Q: What does r²SCAN give for Al-for-N substitution in the TiN(001)/a-SiO2/TiN(001) stack (excess O: 1.7 nm⁻²) (2.0 Å from the electrode's outer plane at interface 1, at a site bonded to 5 Ti, 8.6×10¹³ per cm²) (remark: one site in one model; the defect moves or rebonds away from this site)?
A: The closest-neighbor bond length of the Al atom, to O is 1.79 Å and the Bader effective charge of the Al atom (negative = electrons gained) is 0.90 e.

Task: estimate the r²SCAN result for Al-for-Ta substitution in the TaN(001)/a-Al2O3/TaN(001) stack (excess O: 4.8 nm⁻²) (in the electrode's outer plane at interface 1, at a site bonded to 5 N + 1 O, 8.0×10¹³ per cm²) (remark: one site in one model).
Answer: closest-neighbor bond length of the Al atom, to O 1.76 Å and Bader effective charge of the Al atom (negative = electrons gained) 2.52 e